When Zr6In2N (zirconium indium nitride) [Fm-3m] is calculated with optPBE-vdW, the near-Fermi-level density of states (DOS, window half-width ≈ 0.2 eV) is 1.230 states/eV per atom.

We ran DFT-PBEsol on the (010) surface of Hf2TiCrC4 (hafnium titanium chromium carbide) [C2/m] (slab thickness = 7.8 Å) and found that its near-Fermi-level density of states (DOS, window half-width ≈ 0.2 eV) is 0.397 states/eV per atom, its maximum atom-resolved spin moment is 0.000 Bohr magnetons and its spin polarization near EF is 0.15 %.

When the (010) surface of Sc-Mn-Rh compound Sc2MnRh3 [Cmmm] (slab thickness = 13.1 Å) is calculated with DFT-PBEsol, the near-Fermi-level density of states (DOS, window half-width ≈ 0.2 eV) is 0.578 states/eV per atom, the spin polarization near EF is 12.14 % and the maximum atom-resolved spin moment is 3.574 Bohr magnetons.

When the Ca-Ni compound Ca2Ni [Cmcm] is calculated with r2SCAN+rVV10, the near-Fermi-level density of states (DOS, window half-width ≈ 0.2 eV) is 0.698 states/eV per atom.

When Zr3Ti2Ag [P4/mmm] is calculated with mTASK, the near-Fermi-level density of states (DOS, window half-width ≈ 0.2 eV) is 0.981 states/eV per atom.

When a (110) surface slab of Cr-Ru-Ir-Ga compound CrRuIrGa (thickness ~10 Å, Mn replacing the outermost Cr atoms) is calculated with DFT-PBEsol, the near-Fermi-level density of states (DOS, window half-width ≈ 0.2 eV) is 0.988 states/eV per atom, the spin polarization near EF is 45.38 % and the maximum atom-resolved spin moment is 3.310 Bohr magnetons.

We ran DFT (LDA) on SnWS2Te2 [Cm] and found that its near-Fermi-level density of states (DOS, window half-width ≈ 0.2 eV) is 0.362 states/eV per atom.

We ran DFT-PBEsol on ZnInGa [C2/m] and found that its near-Fermi-level density of states (DOS, window half-width ≈ 0.2 eV) is 0.356 states/eV per atom.

We ran r2SCAN+SOC on the (100) surface of Sc-Pt-Al compound Sc3Pt2Al [Immm] (slab thickness = 5.3 Å) and found that its near-Fermi-level density of states (DOS, window half-width ≈ 0.2 eV) is 0.616 states/eV per atom.

We ran DFT-PBEsol on the (001) surface of Hf-Ti-Bi compound HfTiBi [Pnma] (slab thickness = 9.1 Å) and found that its near-Fermi-level density of states (DOS, window half-width ≈ 0.2 eV) is 1.046 states/eV per atom.

We ran HSE12 on the (10-10) surface of Mg-Hf-Sn compound MgHfSn2 [R-3m] (slab thickness = 8.6 Å) and found that its near-Fermi-level density of states (DOS, window half-width ≈ 0.2 eV) is 0.278 states/eV per atom.

When the (100) surface of ScPt2Si2 (scandium platinum silicide) [P4/nmm] (slab thickness = 11.6 Å) is calculated with r2SCAN+SOC, the near-Fermi-level density of states (DOS, window half-width ≈ 0.2 eV) is 0.456 states/eV per atom.

When the (11-20) surface of Ru7Co [P-6m2] (4.0 Å film) is calculated with DFT (LDA), the near-Fermi-level density of states (DOS, window half-width ≈ 0.2 eV) is 1.508 states/eV per atom, the spin polarization near EF is -1.93 % and the maximum atom-resolved spin moment is 1.446 Bohr magnetons.

When a (10-10) surface slab of Y-Pt-Au-Zn compound Y3Pt2AuZn3 (≈13-Å-thick layer) is calculated with DFT (r2SCAN), the near-Fermi-level density of states (DOS, window half-width ≈ 0.2 eV) is 0.658 states/eV per atom.

We ran hybrid DFT (HSE06) on the (110) surface of Hf-Zr-Ag compound HfZr2Ag [P4/mmm] (slab thickness = 4.4 Å) and found that its near-Fermi-level density of states (DOS, window half-width ≈ 0.2 eV) is 0.855 states/eV per atom.

We ran r2SCAN+SOC on the Pt-Cu-Al compound Pt3CuAl2 [P4/mmm] and found that its near-Fermi-level density of states (DOS, window half-width ≈ 0.2 eV) is 0.300 states/eV per atom.

When the (001) surface of Pd-Au compound Pd2Au [C2/c] (slab thickness = 9.2 Å) is calculated with OFR2, the near-Fermi-level density of states (DOS, window half-width ≈ 0.2 eV) is 1.757 states/eV per atom.

When Heusler GaCu2Sc(110) [Fm-3m] (slab thickness = 4.3 Å) is calculated with DFT-PBEsol, the near-Fermi-level density of states (DOS, window half-width ≈ 0.2 eV) is 0.503 states/eV per atom.

We ran HSE12s on the (001) surface of SrPd4Si2 (strontium palladium silicide) [P4_2/mnm] (slab thickness = 7.5 Å) and found that its near-Fermi-level density of states (DOS, window half-width ≈ 0.2 eV) is 0.308 states/eV per atom.

We ran DFT (r2SCAN) on the (010) surface of NbPdSi (niobium palladium silicide) [Pnma] (slab thickness = 3.7 Å) and found that its near-Fermi-level density of states (DOS, window half-width ≈ 0.2 eV) is 0.702 states/eV per atom.

We ran DFT-PBEsol on the (010) surface of Sr-Pd-Ni-Al compound SrPdNiAl5 [Imm2] (slab thickness = 10.8 Å) and found that its near-Fermi-level density of states (DOS, window half-width ≈ 0.2 eV) is 0.534 states/eV per atom.

We ran DFT-PBEsol on the (101) surface of Zr5Ga3 [I4/mcm] (7.2 Å film) and found that its near-Fermi-level density of states (DOS, window half-width ≈ 0.2 eV) is 1.280 states/eV per atom.

We ran DFT-PBEsol on the (110) surface of Pd-Zn compound PdZn5 [Amm2] (slab thickness = 5.8 Å) (remark: doubtful) and found that its near-Fermi-level density of states (DOS, window half-width ≈ 0.2 eV) is 0.431 states/eV per atom.

When the (11-20) surface of BaSrPtGe (barium strontium platinum germanide) [R3m] (slab thickness = 11.0 Å) is calculated with r2SCAN+SOC, the near-Fermi-level density of states (DOS, window half-width ≈ 0.2 eV) is 0.796 states/eV per atom.